First-principles data

- H interstitial defect near the SiO2–GaN(1-100) interface, 0.1 Å into the amorphous SiO2 from interface 1, bonded to 1 O at charge +1, bonded to 1 Si at charge -1: hybrid DFT (HSE06) (remark: one site in one model; its depth differs with its charge; this method missed its lab check) +1/-1 CTL relative to the GaN VBM 2.97 eV, conduction band minimum of GaN minus the (+1/-1) charge transition level 0.24 eV, (+1/-1) charge transition level above the VBM of amorphous SiO2 3.87 eV, energy from the +1/-1 transition level up to the amorphous SiO2 CBM 3.61 eV